{"compound": "cesium platinum gallium silicide (CsPtGa4Si2)", "space_group": "P4/mmm, #123", "method": "r²SCAN", "bulk modulus K [GPa]": 39}
{"compound": "Hf-Ti-Be-Al compound Hf11Ti35BeAl", "space_group": "Pm, #6", "method": "r²SCAN", "bulk modulus K [GPa]": 114}
{"compound": "Ni31GeO32", "space_group": "Pm-3m", "method": "r²SCAN+U", "bulk modulus K [GPa]": 208}
{"compound": "Ru6PdPt6Cu3Au5", "space_group": "Cm", "method": "r²SCAN", "bulk modulus K [GPa]": 220}
{"compound": "Re2Pt4N", "space_group": "P63/mmc", "method": "r²SCAN", "bulk modulus K [GPa]": 312}
{"compound": "Y-Pt-Al compound YPt4Al", "space_group": "I4/mmm, #139", "method": "r²SCAN", "bulk modulus K [GPa]": 188}
{"compound": "silver bismuth oxide (AgBiO2)", "space_group": "C2/c, #15", "method": "r²SCAN", "bulk modulus K [GPa]": 26}
{"compound": "AlFe3Ni4Cu8S16", "space_group": "I-42m, #121", "method": "r²SCAN", "bulk modulus K [GPa]": 86}